{"compound": "amorphous SiO2 with 4.1 OH per nm²", "system": "reaction O-[C4H12NSi]* + Ru(EtCp)(dmpd) → O-Ru(EtCp)* + [C4H12NSi]dmpd (Ru(EtCp)(dmpd) = (2,4-dimethylpentadienyl)(ethylcyclopentadienyl)ruthenium) at a full inhibitor layer of bis(dimethylamino)dimethylsilane (bound by SiMe2(NMe2)2 + H* → SiC4H12N* + C2H7N; 2.1 per nm²), 1.45 nm² cell, gas at 10 Pa", "method": "transition-state theory on HSE06-D3(BJ)//r2SCAN+rVV10", "remark": "not checked against measurements; from a constrained structure, not a true saddle; one patch of a glass that a learned potential made; the slab has a lower form; with estimated vibrations", "log10 k_fwd (k_fwd in s⁻¹, adsorbed reactant) at 250 °C": -27.3}
{"compound": "a-Si₃N₄ with 4.3 NH₂/nm² and 4.3 NH/nm²", "system": "reaction [C11H19O2]* + HfCl4 → Cl* + [C11H19O2]HfCl3 at a full inhibitor layer of 2,2,6,6-tetramethyl-3,5-heptanedione (enol) (bound by Hthd + NH2* → C11H19O2* + NH3; 1.7 per nm²), less one molecule per cell,, 1.16 nm² cell, gas at 10 Pa", "method": "transition-state theory on rev-vdW-DF2//r2SCAN+rVV10", "remark": "not checked against measurements; its edge-sharing tetrahedra may be unusually reactive; one patch of a glass that a learned potential made; the reference layer relaxed to a lower form; the slab has a lower form; with estimated vibrations", "log10 k_fwd (k_fwd in s⁻¹, adsorbed reactant) at 250 °C": -10.4}
{"compound": "amorphous Al2O3 with 7.2 OH per nm²", "system": "reaction O-H* + Mo(NtBu)2(NMe2)2 → O-Mo(NtBu)2(NMe2)* + HNMe2 (Mo(NtBu)2(NMe2)2 = bis(tert-butylimido)bis(dimethylamido)molybdenum) at a full inhibitor layer of aniline (bound by aniline + OH* → C6H6N* + H2O; 4.5 per nm²), 1.11 nm² cell, gas at 10 Pa", "method": "transition-state theory on ωB97M-V//r2SCAN+rVV10", "remark": "not checked against measurements; a surface atom is drawn up, over an unknown barrier; crowded by its periodic images; from a constrained structure, not a true saddle; one patch of a glass that a learned potential made; the slab has a lower form; with estimated vibrations", "log10 k_fwd (k_fwd in s⁻¹, adsorbed reactant) at 250 °C": -85.9}
{"compound": "amorphous HfO2 with 6.7 OH per nm²", "system": "reaction O-H* + Hf(MeCp)2Me2 → O-Hf(MeCp)Me2* + MeCpH (Hf(MeCp)2Me2 = dimethylbis(methylcyclopentadienyl)hafnium) at a full inhibitor layer of (dimethylamino)trimethylsilane (bound by SiMe3(NMe2) + H* → SiC3H9* + C2H7N; 2.5 per nm²), 1.19 nm² cell, gas at 10 Pa", "method": "transition-state theory on optB88-vdW//r2SCAN+rVV10", "remark": "not checked against measurements; from a constrained structure, not a true saddle; one patch of a glass that a learned potential made; with estimated vibrations", "log10 k_fwd (k_fwd in s⁻¹, adsorbed reactant) at 250 °C": -24.0}
{"compound": "bare Ru(0001)", "system": "reaction HfCp(NMe2)3 → Hf(C5H5)(NMe2)2* + NMe2* (HfCp(NMe2)3 = (cyclopentadienyl)tris(dimethylamido)hafnium) at a full inhibitor layer of methanethiol (bound by MeSH → CH3S* + ½ H2; 6.3 per nm²), less one molecule per cell,, 1.57 nm² cell, gas at 10 Pa", "method": "transition-state theory on rev-vdW-DF2//r2SCAN+rVV10", "remark": "not checked against measurements; the inhibitors move aside, over an unknown barrier; with estimated vibrations", "log10 k_fwd (k_fwd in s⁻¹, adsorbed reactant) at 250 °C": -12.3}